{"formula": "CdSc2CSn", "sg": "P4/mmm", "xc": "MACE-MPA-0 (machine-learned potential)", "remark": "without LO-TO splitting", "highest-frequency Γ mode without LO–TO splitting [cm-1]": 495}
{"formula": "ScIn2Ga2N5", "sg": "Imm2", "xc": "PET-OMAD-S (machine-learned potential)", "remark": "without LO-TO splitting", "highest-frequency Γ mode without LO–TO splitting [cm-1]": 658}
{"formula": "NaO4Cl", "sg": "P42/nmc", "xc": "PBEsol", "remark": "without LO-TO splitting", "highest-frequency Γ mode without LO–TO splitting [cm-1]": 1107}
{"formula": "Pb2Hg5SeTe6", "sg": "R3m", "xc": "MACE-MPA-0 (machine-learned potential)", "remark": "without LO-TO splitting", "highest-frequency Γ mode without LO–TO splitting [cm-1]": 131}
{"formula": "RbGeCl3", "sg": "Cmcm", "xc": "PBEsol", "remark": "without LO-TO splitting", "highest-frequency Γ mode without LO–TO splitting [cm-1]": 234}
{"formula": "ZnHg2S2Se", "sg": "Cmc21", "xc": "Stillinger-Weber (force field)", "remark": "without LO-TO splitting", "highest-frequency Γ mode without LO–TO splitting [cm-1]": 416}
{"formula": "Au2ZnSiS4", "sg": "I-4", "xc": "WC", "remark": "without LO-TO splitting", "highest-frequency Γ mode without LO–TO splitting [cm-1]": 482}
{"formula": "Ti2AgAl3", "sg": "P63/mmc", "xc": "EAM (force field)", "remark": "doubtful: it relaxed to a cell whose proportions differ from the given one's by over 8%; without LO-TO splitting", "highest-frequency Γ mode without LO–TO splitting [cm-1]": 403}
{"formula": "Kr", "sg": "P63/mmc", "case": "-1% uniaxial strain along [1-100]", "xc": "r²SCAN+D3(BJ)", "remark": "without LO-TO splitting", "highest-frequency Γ mode without LO–TO splitting [cm-1]": 50}
{"formula": "WRu3IrSi5", "sg": "P4mm", "xc": "PBEsol", "remark": "without LO-TO splitting", "highest-frequency Γ mode without LO–TO splitting [cm-1]": 451}
{"formula": "CaAgPb2", "sg": "P4/nmm", "xc": "HSE12", "remark": "without LO-TO splitting", "highest-frequency Γ mode without LO–TO splitting [cm-1]": 168}
{"formula": "Zn2PbTe4", "sg": "I-42m", "xc": "PET-OMAD-S (machine-learned potential)", "remark": "without LO-TO splitting", "highest-frequency Γ mode without LO–TO splitting [cm-1]": 179}